With PBE, we obtain for RuCoSi4 (R-3m) a V/N of 14 Å³/atom. Calculations on monoclinic MgZn$_{2}$O$_{3}$ (Cm) (Cm ordering, 39% unlike pairs) with MACE-MPA-0 (machine-learned potential) yield a V/N of 12 Å³/atom.